DFT results

When neutral Zr_Hf (site 3 of 3) in ordered Hf0.75Zr0.25O2 [Pm] (48-atom cell) is calculated with GW (G0W0 from r²SCAN), the calculated widest gap near the Fermi level is 4.601 eV and the calculated gap between filled and empty levels is 4.601 eV.